Computed values

[r2SCAN meta-GGA] ordered Ge₀.₇₅Si₀.₂₅ [P-4m2]: formation enthalpy = 0.0 eV atom⁻¹
[DFT (PBEsol)] PbCN₂ [R-3m]: incompressibility = 64 GPa
[WC] zinc-blende CdS [F-43m]: electron effective mass = 0.11 m_e [experiment: CdS (hexagonal, P63mc): electron mass = 0.21 m_e]
[rSCAN] GaYN₂ [P-4m2]: mean atomic volume = 15 Å^3/atom